Calculated properties

At the r2SCAN level, Y-site Ca in yttrium vanadate (Cmcm, no. 63) (25% Ca) shows a lattice constant a of 5.749 Å, a lattice constant b of 8.701 Å, a lattice constant c of 7.242 Å, a mean distance from the doped site to its 6 nearest neighbours of 2.360 Å and a change in volume per atom of 1.232 %. According to r2SCAN+rVV10, Ag2CdSiS3Se (Cm) has a mean electron mass of 0.19 electron masses. At the HSE06 level, Ge-site Bi in Nb$_2$Mn$_3$Ge (P6$_3$/mmc, no. 194) (25% Bi) (remark: doubtful: the cells may be in different spin or electronic states, so their differences needn't come from the stated change) shows a density of states within about 0.4 eV of the Fermi level of 0.554 states/eV per atom, a spin polarisation near the Fermi level of 13.84 % and a net spin moment of the cell of 40.59 μB. According to r2SCAN, the (010) surface of Ta4TiC5 (Immm) (4.4 Å film) (remark: doubtful) has a density of states within about 0.2 eV of the Fermi level of 0.435 states/eV per atom. According to PBEsol+U, vanadium-site Te in tetragonal scheelite bismuth vanadium tetraoxide (1 in 4) (remark: doubtful) has a net spin moment of the cell of 0.331 μB and a largest spin moment on one atom of 0.064 μB. At the PET-OMAD-S (machine-learned potential) level, Ga$_5$Sb$_2$AsSe$_3$ (Pmm2, no. 25) shows a shear modulus (Hill average) of 19.47 GPa, a Young's modulus (Hill average) of 48.96 GPa, a highest zone-centre vibration of the computed cell of 274.7 cm⁻¹, an energy of mixing from Ga5As3Se3 and Ga5Sb3Se3 in the Pmm2 structure of 7.204 meV/atom, a Poisson's ratio (Hill average) of 0.257 and a longitudinal speed of sound in a polycrystal of 3.401 km/s. At the BLYP level, the (110) facet of Y$_5$InSe$_4$ (I4/m, no. 87) (12.9 Å film) shows a density of states within about 0.2 eV of the Fermi level of 0.397 states/eV per atom. At the PET-OMat-S (machine-learned potential) level, Tl2RuCl2Br4 (C2/m, monoclinic) (remark: without LO-TO splitting) shows a top optical phonon of 307 cm⁻¹. At the PET-OMat-S (machine-learned potential) level, Ni$_3$InBi (P$\bar{6}$m2, no. 187) shows an energy of formation of 0.1 eV per atom. At the r2SCAN+rVV10 level, the (010) facet of Ca$_2$MnBiO$_6$ (C2/m, no. 12) (5.6 Å film) (remark: not the ground state) shows an ionization potential of 5.4 eV. According to PBEsol, Hg substituting for Zn in Sr2PtZn (Amm2) (1 in 6) has a substitution energy of -0.4 eV. According to PBEsol, the (100) surface of CdZn4S3Se2 (I-4m2) (3.9 Å film) has an electron affinity of 3.4 eV. At the PBEsol level, the (100) facet of SrPdZnGe$_2$ (I$\bar{4}$m2, no. 119) (4.3 Å film) shows a density of states within about 0.2 eV of the Fermi level of 0.540 states/eV per atom. According to SCAN, the (11$\bar{2}$0) facet of copper chromium disulfide (R3m, no. 160) (5.2 Å film) has a work function of 5.3 eV. At the HSE06 level, the (010) surface of Sr4GaBi (C2/c) (14.7 Å film) (remark: doubtful: it includes the strain energy of another functional's geometry) shows a surface energy of 0.3 J/m². At the r2SCAN-L level, Al$_{10}$AsP$_7$Sb$_2$ (Pm, no. 6) (remark: doubtful: it includes the strain energy of another functional's geometry) shows an energy of mixing from Al5As4Sb and Al5P4Sb in the R-3m structure of 3.628 meV/atom.